Formula	Space group	Theory	Result
Ba2 H6 V1	#225	r²SCAN	magnetic moment 0.0 μB per atom
barium peroxide	#194	DD-r2SCANH with spin-orbit coupling	DD-r²SCANH direct–fundamental gap difference Eg,dir − Eg 0.19 eV